Calculated properties

crystal & symmetry & method & result \\
\hline
RaGeO3 & R-3m & r2SCAN & shear modulus 73 GPa; Young's modulus 182 GPa \\
Cs3ZnCl5 & I4/mcm & r2SCAN & bulk modulus 14 GPa \\
Ba2Rh2In & C2/c & r2SCAN & density 7.34 g/cm³; energy above competing phases -17 meV/atom; cohesive energy 3.89 eV/atom; states at Fermi level 0.49 per eV per atom \\
Tl3TaSe4 & I-43m & r2SCAN & volume 31.7 Å³ per atom \\